| formula | case | functional | remark | ΔE_B(Ga 1s, initial state) with respect to the pristine-film Ga average [eV] | ΔE_B(Ga 1s, initial state) with respect to the same site in the defect-free cell [eV] |
|---|---|---|---|---|---|
| In-Ga-Zn oxide (amorphous, 1:3:2 metal atomic ratio) | Ga atom (bonded to 4 O; 3.55 Å from the defect) at interstitial H (charge +1; as a hydroxyl; nearest metals Zn at 2.2 Å, Zn at 2.4 Å, In at 2.6 Å, Zn at 2.6 Å and Ga at 2.9 Å) | r²SCAN | not checked against measurements; a learned potential made the glass; without the cell's charged background, about 0.2 eV higher per unit of positive charge; with the core hole its sign may differ | -0.08 | 0.27 |
| In-Ga-O in the amorphous phase (In:Ga at. ratio 1:2) | Ga atom (bonded to 5 O; 3.40 Å from the defect) at an O vacancy (charge 0; the missing O was bonded to 2 In and 1 Ga; nearest metals Ga at 1.5 Å, In at 1.8 Å, In at 2.3 Å, Ga at 3.4 Å and Ga at 3.4 Å) | r²SCAN | not checked against measurements; a learned potential made the glass; with the core hole its sign may differ | 0.11 | 0.04 |